{"compound": "AlGaO3", "space_group": "Cm", "method": "SevenNet-l3i5 (machine-learned potential)", "ΔH_f [eV per atom]": -2.42}
{"compound": "Fe₂CoNiB₂", "space_group": "Fmm2", "method": "PET-OMat-S (machine-learned potential)", "ΔH_f [eV per atom]": -0.26}